Simulation summary

elementary step CHC(CH)O* + O* → CHC(C)O* + OH* on Ru(10-15) by rev-vdW-DF2 (remark: not checked against measurements) => reaction energy (each species adsorbed separately) 0.11 eV
C2H5* dissociation into CH3* and CH2* on Mo(111) by optB88-vdW//rev-vdW-DF2 (remark: not checked against measurements) => reaction energy (each species adsorbed separately) -0.08 eV